{"formula": "HfTa2N", "sg": "P4/nmm", "xc": "hybrid DFT (HSE06)", "volume [Å³ per atom]": 15.1}
{"formula": "Zr-Zn-Al compound Zr₂ZnAl", "sg": "I4/mmm", "xc": "DFT-PBEsol", "volume [Å³ per atom]": 18.3}
{"formula": "yttrium zinc silicide YZn₂Si", "sg": "Amm2", "xc": "DFT-PBEsol", "volume [Å³ per atom]": 17.4}
{"formula": "lutetium gallium carbide Lu₃GaC", "sg": "Pm3̄m", "xc": "hybrid DFT (HSE06)", "volume [Å³ per atom]": 21.0}